| crystal | system | method | remark | result |
|---|---|---|---|---|
| H/Si(111) at a coverage of one H on each first-layer Si | reaction Si-H* + Si2Cl6 → Si-Si(SiCl3)Cl2* + HCl (ligand exchange on a hydrogen-ended surface; SiCl3 = trichlorosilyl), periodic cell with a 1.15 nm² cross section | transition-state theory on RPBE//r²SCAN+rVV10 | not checked against measurements | lg(r/s⁻¹) per vacant site for reaction from the gas phase at 100 °C and 1 Torr -42.9; lg(r/s⁻¹) per vacant site for reaction from the gas phase at 200 °C and 1 Torr -33.7; lg(r/s⁻¹) per vacant site for reaction from the gas phase at 300 °C and 1 Torr -27.7; lg(r/s⁻¹) per vacant site for reaction from the gas phase at 400 °C and 1 Torr -23.4 |
| α-cristobalite SiO2(101) with 4.9 single silanols per nm² | reaction O-SiMe3* + WF6 → O-WF5* + SiMe3F (inhibitor's displacement; following O-H* + SiMe3(NMe2) → O-SiMe3* + HNMe2; the grafted Si is bonded to one O of the surface), 1.63 nm² cell | transition-state theory on r²SCAN+rVV10 | not checked against measurements; a higher saddle may lie on the way | log rate (base 10, s⁻¹ per free site) with the gas at 1 Torr as the initial state, at 100 °C -18.1; log rate (base 10, s⁻¹ per free site) with the gas at 1 Torr as the initial state, at 200 °C -14.5; log rate (base 10, s⁻¹ per free site) with the gas at 1 Torr as the initial state, at 300 °C -12.1; log rate (base 10, s⁻¹ per free site) with the gas at 1 Torr as the initial state, at 400 °C -10.4; log10 of the rate constant in s⁻¹ from the adsorbed state at 100 °C -12.3; log10 of the rate constant in s⁻¹ from the adsorbed state at 200 °C -7.7 |
| H-terminated Si(001)-(2×1) | reaction SiHCl(g) + H* → SiH2Cl* (insertion in a surface bond) at a surface Ge atom next to Si, 2.36 nm² slab cell | transition-state theory on ωB97M-V//r²SCAN+rVV10 | not checked against measurements; a lower path may exist | log rate (base 10, s⁻¹ per free site) with the gas at 1 Torr as the initial state, at 400 °C 3.7; log rate (base 10, s⁻¹ per free site) with the gas at 1 Torr as the initial state, at 600 °C 3.3; log rate (base 10, s⁻¹ per free site) with the gas at 1 Torr as the initial state, at 800 °C 3.1; log rate (base 10, s⁻¹ per free site) with the gas at 1 Torr as the initial state, at 1000 °C 3.0; log10 of the rate constant in s⁻¹ from the adsorbed state at 400 °C 9.7; log10 of the rate constant in s⁻¹ from the adsorbed state at 600 °C 10.5 |